BEEF-vdW predicts that SrPdBi2O6 (R3) has a calculated smallest direct gap of 0.966 eV.

DD-r²SCANH gives Sr2CdAsSb (Cmc21) (+1.5% biaxial strain in the (010) plane, other dimensions held) a calculated smallest direct gap of 1.092 eV.

DD-RSH-CAM predicts that trigonal ordered Cd0.5Hg0.25Zn0.25S (P3m1, trigonal) has a calculated smallest direct gap of 2.095 eV.

GW (G0W0 from r²SCAN) gives trigonal Al2BP2As (P3m1, trigonal) a calculated smallest direct gap of 2.239 eV.

HISS gives Ga4Te3Se3 (P1) (at 2 GPa) a calculated smallest direct gap of 2.389 eV.

PBE0 predicts that hexagonal NaIrTe2 (P6_3/mmc, hexagonal) (-1.5% equibiaxial strain in (0001)) has a calculated smallest direct gap of 2.135 eV, an energy relative to the unstrained cell of 5.362 meV/atom and a mean in-plane stress, positive in tension of -2.221 GPa.

In experiments on unstrained WO3 (P21/c), the smallest direct gap is 3.5 eV (direct optical gap, photoelectrochemical). B3LYP predicts that WO3 (P-421m) (-1.5% biaxial strain in the (001) plane) has a calculated smallest direct gap of 2.534 eV.

HSE gives orthorhombic LiGaSeS (I2_12_12_1, orthorhombic) ((001) biaxial strain, ε∥ = +1.5%, ε⊥ = 0) a calculated smallest direct gap of 3.552 eV, an energy relative to the unstrained cell of 2.631 meV/atom and a mean in-plane stress, positive in tension of 1.257 GPa.